Computed values

When the reaction O-H* + SiCl4 → O-SiCl3* + HCl on amorphous Al2O3 film surface with an areal OH density of 7.2/nm² (supercell area of 1.11 nm²) is calculated with rev-vdW-DF2//r2SCAN+rVV10 (remark: r2SCAN+rVV10 missed its lab check on barriers; a lower path may exist; an adduct forms first, over the path's highest saddle; one patch of a glass that a learned potential made; the slab has a lower form), the transition-state energy of an earlier step on adsorption (relative to the separated reactants) is -0.34 eV.